DFT results

1. NpPu2F11 (Ibam, orthorhombic): r2SCAN+U average volume per atom 17 Å3/atom